First-principles data

Sb(SiMe3)3 adsorbed on hydroxylated α-Al2O3(0001), with 15.3 bridging OH per nm², molecular adsorption, coverage 0.73 nm⁻² | r²SCAN+rVV10 | substrate deformation energy E$_{def}$,sub 0.07 eV | ΔE$_{def}$ of the adsorbate 0.14 eV | interaction energy of the deformed adsorbate and surface -1.17 eV | adsorption energy contribution from nonlocal vdW correlation -0.70 eV
MgCp2 adsorbed on Si(100)-(2×1), with one H on each dimer atom, coverage 0.85 per nm², intact | r²SCAN+rVV10 | substrate deformation energy E$_{def}$,sub 0.00 eV | ΔE$_{def}$ of the adsorbate 0.00 eV | interaction energy of the deformed adsorbate and surface -0.47 eV | adsorption energy contribution from nonlocal vdW correlation -0.39 eV
(3-aminopropyl)triethoxysilane adsorbed on hydroxylated monoclinic HfO2(-111), with 2.3 terminal OH and 2.3 bridging OH per nm², molecular adsorption, coverage 0.76 nm⁻² | r²SCAN+rVV10 (remark: partly dissociated, with a bond stretched by over 18%; a bond of the surface opens) | substrate deformation energy E$_{def}$,sub 1.86 eV | ΔE$_{def}$ of the adsorbate 4.24 eV | interaction energy of the deformed adsorbate and surface -8.93 eV | adsorption energy contribution from nonlocal vdW correlation -1.05 eV
HNEt2 adsorbed on α-cristobalite SiO2(101) with 4.9 single silanols per nm², molecular adsorption, coverage 0.61 nm⁻² | r²SCAN+rVV10 (remark: at best metastable, as a reacted form is lower in r2SCAN+rVV10) | substrate deformation energy E$_{def}$,sub 0.24 eV | ΔE$_{def}$ of the adsorbate 0.01 eV | interaction energy of the deformed adsorbate and surface -1.22 eV | adsorption energy contribution from nonlocal vdW correlation -0.30 eV
O$_{3}$ on TiN(111) with surface NH groups at full coverage in the next nitrogen lattice positions, molecular adsorption, coverage 1.08 nm⁻² | r²SCAN+rVV10 (remark: an idealized termination; at best metastable, as a reacted form is lower in r2SCAN+rVV10; a bond of the surface opens) | substrate deformation energy E$_{def}$,sub 3.58 eV | ΔE$_{def}$ of the adsorbate 1.56 eV | interaction energy of the deformed adsorbate and surface -8.35 eV | adsorption energy contribution from nonlocal vdW correlation -0.06 eV | ΔZPVE upon adsorption 0.03 eV | highest-frequency harmonic mode of the adsorbate 921 cm^-1
HCl on the chlorinated rutile TiO$_{2}$(110) surface carrying 2.6 terminal and 2.6 bridging Cl atoms per nm², molecular adsorption, coverage 0.87 nm⁻² | r²SCAN+rVV10 | substrate deformation energy E$_{def}$,sub 0.31 eV | ΔE$_{def}$ of the adsorbate 0.14 eV | interaction energy of the deformed adsorbate and surface -1.13 eV | adsorption energy contribution from nonlocal vdW correlation -0.22 eV | ΔZPVE upon adsorption 0.04 eV | highest-frequency harmonic mode of the adsorbate 1759 cm^-1
H$_{2}$S/a-Si$_{3}$N$_{4}$ (4.3 NH$_{2}$ nm⁻², 4.3 NH nm⁻²), molecular adsorption, coverage 0.86 nm⁻² | r²SCAN+rVV10 (remark: one small patch, and a learned potential made the glass; the surface is metastable, as it has a lower form) | substrate deformation energy E$_{def}$,sub 0.04 eV | ΔE$_{def}$ of the adsorbate 0.03 eV | interaction energy of the deformed adsorbate and surface -0.60 eV | adsorption energy contribution from nonlocal vdW correlation -0.17 eV | ΔZPVE upon adsorption 0.05 eV | highest-frequency harmonic mode of the adsorbate 2659 cm^-1
pyrrole adsorbed on 4H-SiC(0001), with one OH on each top Si atom, coverage 1.02 per nm², intact | r²SCAN+rVV10 (remark: an idealized termination) | substrate deformation energy E$_{def}$,sub 0.12 eV | ΔE$_{def}$ of the adsorbate 0.02 eV | interaction energy of the deformed adsorbate and surface -0.61 eV | adsorption energy contribution from nonlocal vdW correlation -0.26 eV